{"compound": "HfZr2", "space_group": "Pnma, orthorhombic", "method": "DFT-r2SCAN", "ε2^inter(3 eV)": 18, "ε2^inter(5 eV)": 8.0}
{"compound": "Ag4As", "space_group": "I4/m, tetragonal", "method": "DFT-r2SCAN", "ε2^inter(0.5 eV)": 22, "ε2^inter(0.75 eV)": 32, "ε2^inter(1 eV)": 45, "ε2^inter(1.25 eV)": 33, "ε2^inter(1.5 eV)": 26, "ε2^inter(2 eV)": 20}